Simulation summary

compound & symmetry & case & functional & remark & result \\
\hline
LuTa$_{0.5}$Nb$_{0.5}$O$_4$ & C2/c, No. 15 & substitutionally disordered alloy & DFT (r2SCAN) & - & mean nearest neighbour distances (Nb–O) 1.89 Å; mean nearest neighbour distances (Ta–O) 1.90 Å \\
rubidium plutonium chloride Rb$_2$PuCl$_5$ & Pnma, No. 62 & (010) surface plane, Rb termination above Cl, from the bulk band edges & r2SCAN+rVV10 & - & electron affinity 3.49 eV \\
cotunnite (PbCl2) & Pnma & (100) surface, ending in Cl over Cl and Pb, from the bulk band edges & hybrid DFT (HSE06) & - & electron affinity 3.30 eV \\
rutile titanium(IV) oxide & P4$_2$/mnm, No. 136 & - & DFT (r2SCAN) & - & nearest neighbours (Ti–O) 1.95 Å \\
Bi25VO40 & C2 & O vacancy, site 4c at 0.14 0.89 0.99, in the growth that favours it most & r2SCAN with HSE06 band edges & further charges may be stable & formation energy with Fermi level at valence band top (charge +2) -3.91 eV; formation energy with Fermi level at valence band top (charge 0) 1.32 eV \\
Ce-Pt compound CePt & Cmcm, No. 63 & (110) surface plane, Ce termination above Pt & DFT (r2SCAN) & - & work function 2.26 eV \\
wurtzite GaAs & P63mc & interstitial Ga & hybrid DFT (HSE06) & further charges may be stable & transition level above valence band (+1/0) 1.34 eV; transition level below conduction band (+1/0) 0.00 eV \\
magnesium niobium oxide Mg$_3$Nb$_6$O$_{11}$ & P$\bar{3}$m1, No. 164 & (0001) surface plane, half a plane of Mg termination above Mg and 3 O & DFT (r2SCAN) & - & tensile surface stress averaged over directions -1.7 N/m \\
Cu6TaNbSe8 & F-43m & Nb on Ta's site, in the growth that favours it most & r2SCAN with HSE06 band edges & - & formation energy with Fermi level at valence band top (charge 0) 0.07 eV \\
gallium monophosphide & - & Pd interstitial migration, neutral charge state & DFT (r2SCAN) & - & migration barrier (in all three dimensions) 0.40 eV \\
h-BN & P63/mmc & Al on B's site next to a vacancy of N & hybrid DFT (HSE06) & - & transition level above valence band (+1/0) 2.75 eV; transition level below conduction band (+1/0) 2.80 eV \\
YAlGeO$_5$ & Pbam, No. 55 & (010) surface plane, 2 O termination above Y & DFT (r2SCAN) & - & surface energy 1.86 J/m² \\
La$_3$Mo$_4$O$_{16}$F & P$\bar{1}$, No. 2 & O vacancy, 2i position, fractional coordinates 0.45, 0.83, 0.0 & DD-RSH-CAM & further charges may be stable & transition level above valence band (+2/+1) 4.47 eV; transition level below conduction band (+2/+1) 2.29 eV; transition level above valence band (+1/0) 4.98 eV; transition level below conduction band (+1/0) 1.78 eV \\
Ba$_4$Sb$_6$O$_{19}$ & I23, No. 197 & F-for-O substitution, Wyckoff position 2a (0, 0, 0) & r2SCAN with HSE06 band edges & - & transition level below conduction band (+1/0) 0.05 eV \\
C4H4CaO6 & C2/c & F on O's site, site 8f at 0.1 0.46 0.8, in equilibrium with the phases into which the crystal would decompose & r2SCAN+rVV10 with HSE06 band edges & - & formation energy with Fermi level in mid gap 1.09 eV \\
monoclinic gallium sesquioxide & - & Li-for-Ga substitution neighboring a F-for-O substitution & DFT (r2SCAN) & - & lowest energy found relative to the nearest pair (charge -1, 3.3 Å apart) 1.06 eV; lowest energy found relative to the nearest pair (charge -1, 3.55 Å apart) 1.09 eV; lowest energy found relative to the nearest pair (charge -1, 4.29 Å apart) 0.96 eV; lowest energy found relative to the nearest pair (charge -1, 4.49 Å apart) 1.11 eV \\